At the HSE06 level, TiV3O6 (R3) shows a calculated energy band gap of 1.16 eV. At the HSE06 level, β-dialuminium titanium pentaoxide (Cmcm, orthorhombic) (uniaxial [010] strain of +1.2%) shows a calculated energy band gap of 4.76 eV.